Task: estimate the PET-OMat-S (machine-learned potential) result for Br on the Te site (BrTe) in NiAs-type zirconium monotelluride (on 1 of 18 sublattice sites).
Answer: substitution energy 0.69 eV

Task: estimate the SevenNet-l3i5 (machine-learned potential) result for F substituting for O in hexagonal LiO (P63/mmc) (1 in 16).
Answer: substitution energy -2.15 eV

Task: estimate the MACE-MPA-0 (machine-learned potential) result for Ti on the Sc site (TiSc) (site 3 of 3) in triclinic scandium gallium nitride (Sc2GaN3) (#2) (on 1 of 8 sublattice sites).
Answer: substitution energy 0.46 eV

Q: What does PBEsol give for S on the Se site (SSe) in rhombohedral rhodium lead selenide (Rh3Pb2Se2) (#166) (on 1 of 8 sublattice sites)?
A: The substitution energy is -0.32 eV.

Q: What does PBEsol give for N on the C site (NC) (next to 4 Si) in monoclinic NbSi4C5 (#8) (on 1 of 25 sublattice sites)?
A: The substitution energy is -1.31 eV.

Task: estimate the PBE result for Zr on the Sc site (ZrSc) in B2 ScAg (on 1 of 16 sublattice sites).
Answer: substitution energy 0.76 eV

Task: estimate the rev-vdW-DF2 result for Te substituting for S (site 2 of 4) in InGa3S4 (P3m1) (1 in 16).
Answer: substitution energy 1.04 eV

Q: What does PET-OMat-S+D3(BJ) (machine-learned potential) give for Hg on the Ga site (HgGa) (site 2 of 4) in trigonal Ga4TeSe2S (#156) (on 1 of 16 sublattice sites)?
A: The substitution energy is 1.00 eV.